Computed values

Pb2SnGeP4 (space group I-4), on the lattice of Cd2SnGeP4 | r²SCAN (remark: without LO-TO splitting) | top optical phonon 420 cm-1